Simulation summary

* Q³ α-cristobalite SiO₂(101) surface (4.9 SiOH nm⁻²), band of the Si-O stretch of OH bonded to Si (mixed with the bend of OH bonded to Si; motion of the slab's own bonds; one mode per cell) at the reacting site before the step O-Hf(OMe)3* + H2S → O-Hf(OMe)2(SH)* + MeOH (earlier: Hf(OMe)4 monomer binds at O-H and loses OMe as MeOH), A_cell = 1.6 nm²: rev-vdW-DF2 (remark: such values missed their lab check in r2SCAN+rVV10) harmonic wavenumber 975 1/cm
* reaction NiCp(NO)* + H* → Ni(NO)* + CpH* on Si-terminated NiSi2(111) precovered with 7.8 H per nm², lateral cell area: 1.15 nm²: harmonic transition-state theory on RPBE//rev-vdW-DF2 (remark: the layer rearranges into a higher form than its reference, and a lower one may exist; the surface itself rearranges; DFT didn't follow the whole path; may be too fast, as any rise to the separated fragments isn't counted) lg(kf/s⁻¹) at 200 °C, site-normalised, unit coverages 2.5, lg(kf/s⁻¹) at 300 °C, site-normalised, unit coverages 4.3, lg(kf/s⁻¹) at 400 °C, site-normalised, unit coverages 5.5